| crystal | symmetry | case | functional | result |
|---|---|---|---|---|
| HfPd9Sn2 | P4/mmm | As-for-Sn substitution, 1 out of 4 | WC | mean density of states in a window of roughly ±0.4 eV centred on EF 0.326 states/eV per atom |
| Rh6CoPt2 | - | (100) film, about 11 Å thick (on the ordered crystal's own axes), with Cu for the outermost Rh | DFT (PBEsol) | nearest-neighbor distance averaged over all atoms 2.566 angstrom; separation of the outermost nuclei along the surface normal 9.694 angstrom; first-neighbor distance from a substitutional site to the film's host atoms 2.479 angstrom |
| KCrSeTe | R3m | neutral missing Se atom, 28 atoms per supercell | DFT (PBEsol) | total spin moment per cell 23 Bohr magnetons; maximum spin magnetic moment on a single atom 3.308 Bohr magnetons |
| Os4Sb4TeS3 | P1 | - | hybrid DFT (HSE06) | ΔE_mix vs. P21/c OsSbTe and P21/c OsSbS 52.31 meV atom⁻¹ |